First-principles data

According to HSE06, Ga4SiGe3P4 (space group Cm, No. 8) has a calculated band gap of 1.4 eV. According to PBEsol, MgZnSiO4 (space group Imma, No. 74) has a polycrystalline shear modulus in the Voigt-Reuss-Hill approximation of 92.84 GPa, a Young's modulus E in the Hill approximation of 237.2 GPa, a ν_VRH of 0.278, a longitudinal sound speed in the polycrystalline material of 8.198 km s⁻¹ and a transverse sound velocity v_t of the polycrystalline aggregate of 4.548 km s⁻¹. According to AM05, CuAgGa2S2Se2 (space group P1) has a calculated band gap of 0.4 eV. At the r2SCAN level, Ca3ZnAg2 (space group P4/mmm) shows an e-ph resistivity at room temperature (I ∥ ab) of 17.72 micro-ohm cm, a phonon-induced electrical resistivity in the c direction at room temperature of 16.00 micro-ohm cm, an e-ph coupling constant of 0.492 and an electronic mean free path ℓ at room temperature of 6.866 nm.